Relaxed structures from a DFT study of the aqueous cleavage of the Zn-O bond of Zn(OH)(H2O)2-OIn(OH)2(H2O) (a cluster model of an oxide of In, Ga, Zn or Sn, such as IGZO or ITO) by water; 3 further explicit waters, hydrolysis

They can include metastable forms and fragments. Learned potentials proposed many of the starting structures.

The products' complex (17 H, 1 In, 11 O and 1 Zn atoms, singlet), relaxed in B3LYP-D4 in a continuum of water:
30
pbc="F F F"
O 0.077 1.977 -1.087
In 0.867 1.077 0.693
O 1.58 -0.522 -0.499
O 2.052 -0.012 2.493
O -0.897 0.093 1.457
Zn -1.774 -1.182 -1.913
O -0.274 -2.182 -1.018
O -2.863 -2.295 -3.007
O -2.678 -0.261 -0.325
O 3.054 1.97 0.241
O -0.922 0.437 -2.778
O -0.901 -2.557 1.606
O 0.834 2.756 1.95
H -0.544 2.689 -0.874
H 2.317 -0.974 -0.063
H 2.175 -0.962 2.332
H 0.507 -1.53 -0.832
H -0.538 -2.48 -0.109
H -1.989 -0.055 0.418
H -0.493 1.099 -2.072
H -1.225 0.554 2.244
H -3.094 0.583 -0.558
H 3.09 2.934 0.347
H 3.328 1.804 -0.676
H -0.231 0.227 -3.424
H -3.498 -1.766 -3.509
H -0.865 -1.557 1.667
H -0.14 -2.874 2.115
H 0.096 2.666 2.57
H 2.951 0.34 2.607

The reactants' complex (17 H, 1 In, 11 O and 1 Zn atoms, singlet), relaxed in B3LYP-D4 in a continuum of water:
30
pbc="F F F"
O -1.606 1.492 0.218
In -0.36 -0.248 0.046
O -0.211 -0.208 -2.095
O 0.615 -2.14 0.192
O 1.5 0.857 0.33
Zn 3.084 0.279 -0.697
O 4.778 1.101 -0.434
O 2.202 0.393 -2.549
O 3.027 -1.775 -0.483
O -3.954 0.637 -0.607
O -2.37 -1.424 0.062
O -2.123 1.689 2.787
O -0.496 -0.398 2.36
H -1.183 2.243 -0.224
H -0.812 0.459 -2.459
H -3.119 1.115 -0.317
H 0.188 -2.786 -0.39
H 5.449 0.678 -0.988
H 1.194 0.145 -2.436
H 2.571 -0.217 -3.205
H 2.05 -1.998 -0.196
H 3.608 -2.111 0.217
H 1.69 0.993 1.27
H -4.629 0.873 0.047
H -3.098 -0.802 -0.213
H -2.376 -2.151 -0.581
H -1.685 2.453 3.191
H -1.957 1.77 1.799
H -1.1 0.319 2.699
H -0.88 -1.239 2.656
